DFT results

According to PET-MAD-S 1.6 (machine-learned potential), the (100) surface of Si3GeSn2 (I-4m2) (4.1 Å film, hydrogen-capped) has a γ (relative to bulk and molecular H$_{2}$) of 0.334 J m-2.